Computed values

gas-phase ligand exchange Sc(MeCp)3 + AlCl3 → Sc(MeCp)2Cl + Al(MeCp)Cl2 | ωB97X-D3(BJ) | Sc-Cl distance (new bond in the first product) 2.37 Å | Sc-Cl Mayer bond order (new bond in the first product) 0.97 | Hirshfeld charge on the Sc in the first product 0.43 e | Al-C distance (new bond in the second product) 2.19 Å | Al-C Mayer bond order (new bond in the second product) 2.15 | Hirshfeld charge on the Al in the second product 0.46 e